Simulation summary

FrLiHgTeSe (C2221)
functional: PBEsol
aggregate compressional wave velocity V_P: 2.333 km s⁻¹
aggregate shear-wave velocity V_S: 1.285 km s⁻¹
Θ_D (elastic): 135.9 K

4H-tin disulfide, shear strain of +3.38% between the [11̄00] and [0001] directions
functional: r2SCAN+D3(BJ)
E_strained − E_unstrained: 0.781 meV atom⁻¹
shear stress τ: 0.315 GPa

ordered AlP₀.₅Sb₀.₅ (R3m, No. 160), uniaxial strain ∥ [0001]: +0.75%
functional: r²SCAN
average volume per atom: 25 Å^3/atom

Al₃Cu₂Ir (P3̄m1, No. 164)
functional: r2SCAN+SOC
density of electronic states g(E) within roughly 0.2 eV on either side of the Fermi level: 0.257 states/eV per atom